DFT results

Calculations on the point defect Si_{Ga} in gallium nitride (GaN) (charge +1, atom: N with 1 Si at 1.78 Å and 3 Ga at 2.01 to 2.02 Å, 1.8 Å from the defect) with r2SCAN ΔSCF (remark: such values missed their lab check) yield a N 1s core-level shift relative to the perfect crystal of 0.88 eV, a N 1s BE shift due to initial-state effects, relative to the perfect lattice of 0.78 eV and a final-state contribution to the N 1s core-level shift relative to the perfect crystal of 0.10 eV.
Calculations on an N atom (in H3N2; bonded to 2 H and N, and to Ru of the surface) of the adsorbed product of the step N2H4 → NHNH2* + H* (N2H4 dissociates at a bond to H) on bare Ru(0001) slab (coverage 0.99 per nm²) with r2SCAN ΔSCF on r2SCAN+rVV10 geometries (remark: not checked against measurements; the product may have lower forms) yield a work-function-corrected N 1s BE shift (adsorbate-free surface Φ added) relative to N bonded to 2 H and N in gas-phase N₂H₄ of -0.45 eV, an initial-state contribution to the N 1s core-level shift relative to N bonded to 2 H and N in gas-phase N₂H₄ (work function of the adsorbate-free surface added) of 3.26 eV and a final-state contribution to the N 1s core-level shift relative to N bonded to 2 H and N in gas-phase N₂H₄ after adding the work function of the adsorbate-free surface of -3.71 eV.